DFT results

An Au atom occupying a Mg lattice site (Au_Mg) in periclase (magnesium oxide) (dopant: Au, 12.5%) was studied in DFT-PBEsol (remark: doubtful: the moment doesn't fit the electron count, so bands are partly filled on this k-mesh), where its net spin magnetic moment per cell equals 0.892 μB and its maximum site-projected spin moment equals 0.432 μB.
A Ga atom occupying a Si lattice site (Ga_Si) (site 1 of 3) in 6H-silicon carbide [P6_3mc] (dopant: Ga, 16.7%) was studied in DFT-HSE06 (remark: doubtful), where its net spin magnetic moment per cell equals 0.271 μB and its maximum site-projected spin moment equals 0.124 μB.
Within HSEsol, a neutral Ga vacancy (site 1 of 2) in GaAlN2 [P3m1] (32-atom cell) is found to have a net spin magnetic moment per cell of 3 μB and a maximum site-projected spin moment of 0.525 μB.
A neutral Bi-site vacancy (V_Bi) in Al2BiScO6 [R3] (40-site supercell) was studied in DFT-PBEsol (remark: doubtful), where its net spin magnetic moment per cell equals 0.334 μB and its maximum site-projected spin moment equals 0.021 μB.
A neutral O vacancy (site 2 of 3) in Ti3VO8 [Cmmm] (24-atom cell) was studied in DFT-PBEsol, where its net spin magnetic moment per cell equals 3.95 μB and its maximum site-projected spin moment equals 1.105 μB.
A P atom occupying a S lattice site (P_S) in shandite-type Sn2Co3S2 (site fraction 1/8) was studied in DFT-PBEsol, where its net spin magnetic moment per cell equals 3 μB and its maximum site-projected spin moment equals 0.281 μB.
A B atom occupying a Si lattice site (B_Si) (site 2 of 2) in ZrHfSi2O8 [I-4m2] (dopant: B, 25%) was studied in DFT (LDA), where its net spin magnetic moment per cell equals 1 μB and its maximum site-projected spin moment equals 0.133 μB.
A neutral Cd vacancy in wurtzite CdTe [P63mc] (36-atom cell) was studied in r²SCAN+D4 (remark: doubtful), where its net spin magnetic moment per cell equals 0.494 μB and its maximum site-projected spin moment equals 0.052 μB.